Compound, Symmetry, Method, Remark, Result
Au4Cu4Pd5, No. 87, r2SCAN meta-GGA, -, plasma frequency 5.04 eV; rms Fermi velocity 6.34 ×10⁵ m/s; resistivity times mean free path 13.5 ×10⁻¹⁶ Ω m²; lowest plasma frequency 4.80 eV; highest plasma frequency 5.49 eV; resistivity times mean free path along best axis 11.8 ×10⁻¹⁶ Ω m²
Ag3Pt5, No. 12, r2SCAN meta-GGA, -, mean Bader charge (Pt) -0.12 e; mean Bader charge (Ag) 0.20 e
Co-1212 (CoCu2YSr2O7), -, r2SCAN+U, -, mean electron mass 1.10 m_e
TiZr6Sb2, No. 189, r2SCAN meta-GGA, -, states at the Fermi level per eV per atom of its element (Zr 4d) 0.57; states at the Fermi level per eV per atom of its element (Ti 3d) 0.63; states at the Fermi level per eV per atom of its element (Sb 5s) 0.003; states at the Fermi level per eV per atom of its element (Sb 5p) 0.060
Pb2SrCs3Cl9, No. 164, r2SCAN+rVV10 shifted to the HSE06 gap, -, refractive index at long wavelengths 1.78; electronic permittivity 3.16; refractive index at 589 nm 1.83; birefringence at long wavelengths 0.001; birefringence at 589 nm 0.001; Abbe number 23
Ni2CoCe2, No. 12, r2SCAN meta-GGA, -, "electrons per atom (filled shells, Ni 3d) 8.7; band centre from the Fermi level (filled shells, Ni 3d) -2.37 eV"
TaIn2Cl6, No. 139, r2SCAN+rVV10, -, nearest neighbours (Ta–Cl) 2.36 Å; nearest neighbours (In–Cl) 3.42 Å
Hf3Ba2S8, No. 12, r2SCAN+rVV10, -, electron density of states mass 1.7 m_e; effective density of conduction states at 300 K 5.4e+19 per cm³; distance to the next conduction band 0.05 eV; hole mass 1.8 m_e; hole density of states mass 3.5 m_e; effective density of valence states at 300 K 1.7e+20 per cm³
ZnTb2BaO5, No. 62, r2SCAN meta-GGA, -, bulk over shear modulus 2.07; longitudinal sound speed 5.38 km/s; transverse sound speed 2.91 km/s; mean sound speed 3.25 km/s; Debye temperature 402 K; minimum lattice thermal conductivity 1.1 W/(m K)
Rb2SiO3, No. 14, r2SCAN shifted to the HSE06 gap, -, onset of direct absorption at 1 per μm 6.01 eV; calculated onset above band gap 0.83 eV; onset of direct absorption at 10 per μm 7.06 eV; direct absorption at 589 nm 0.00 per μm; efficiency of an ideal solar cell 0.5 μm thick by direct absorption 0.0 %
Cs2RbMnO4, Imm2, r2SCAN+U, -, nearest neighbours (Mn–O) 1.69 Å; nearest neighbours (Rb–O) 2.63 Å; nearest neighbours (Cs–O) 2.90 Å
SnAlP14, No. 62, r2SCAN meta-GGA, -, states at the Fermi level 0.26 per eV per atom
Rh2Co5, No. 15, r2SCAN meta-GGA, -, states at the Fermi level per eV per atom of its element (Co 3d) 0.83; states at the Fermi level per eV per atom of its element (Rh 4d) 0.45
InNpI4, C2/c, r2SCAN+rVV10, -, magnetisation 0.18 T
CdNi4Nd, No. 216, r2SCAN meta-GGA, "metallic, and in good metals electrons carry most of the heat", bulk over shear modulus 2.37; longitudinal sound speed 4.80 km/s; transverse sound speed 2.49 km/s; mean sound speed 2.79 km/s; Debye temperature 339 K; minimum lattice thermal conductivity 0.91 W/(m K)
Al3LaSi2, No. 191, r2SCAN meta-GGA, -, elastic constant (C11) 140 GPa; elastic constant (C12) 42.5 GPa; elastic constant (C13) 65.3 GPa; elastic constant (C33) 153 GPa; elastic constant (C44) 44.0 GPa